Simulation summary

| Crystal | Symmetry | Theory | Result |
|---|---|---|---|
| NbCo3 | P63mc | vdW-DF2 | Nb spin moment 0.27 Bohr magnetons; Co spin moment 1.42 Bohr magnetons |
| C15 Cr2Nb | - | vdW-DF3-opt2 | Nb spin moment 0.00 Bohr magnetons; Cr spin moment 0.00 Bohr magnetons |
| A15 Nb3Al | Pm-3n | optB86b-vdW | Nb spin moment 0.00 Bohr magnetons |
| C14 Fe2Nb | - | LAK | Nb spin moment 0.18 Bohr magnetons; Fe spin moment 2.94 Bohr magnetons |
| Mn2Nb Laves phase | - | r2SCAN+D4 | Nb spin moment 0.00 Bohr magnetons; Mn spin moment 2.94 Bohr magnetons |
| A15 AuNb3 | - | DFT (r2SCAN) | Nb spin moment 0.14 Bohr magnetons |
| GaNb4S8 | F-43m | SCAN | Nb spin moment 0.00 Bohr magnetons |